Computed values

## Ni-Cu-Al compound NiCu₆Al₇ [P2/m]
PBEsol results
shear modulus (Hill average): 39.35 GPa
Young's modulus (Hill average): 107.7 GPa
Poisson's ratio (Hill average): 0.369
longitudinal speed of sound in a polycrystal: 5.677 km/s
transverse speed of sound in a polycrystal: 2.587 km/s
elastic Debye temperature: 372.2 K

## Co-Pt-Pd compound CoPt₂Pd [P4/mmm]
EAM (force field) results
shear modulus (Hill average): 64.49 GPa
Young's modulus (Hill average): 178.3 GPa
elastic constant C11: 365.8 GPa
elastic constant C12: 188.3 GPa
elastic constant C13: 225.2 GPa
elastic constant C33: 273.3 GPa

## BaAgBi [P63/mmc]
MACE-MPA-0 (machine-learned potential) results
shear modulus (Hill average): 19.58 GPa
Young's modulus (Hill average): 48.03 GPa
elastic constant C11: 68.80 GPa
elastic constant C12: 23.88 GPa
elastic constant C13: 15.40 GPa
elastic constant C33: 34.65 GPa

## AgAlSiO₄ [I-4]
r2SCAN results
shear modulus (Hill average): 34.14 GPa
Young's modulus (Hill average): 90.71 GPa
elastic constant C11: 135.4 GPa
elastic constant C12: 51.41 GPa
elastic constant C13: 74.26 GPa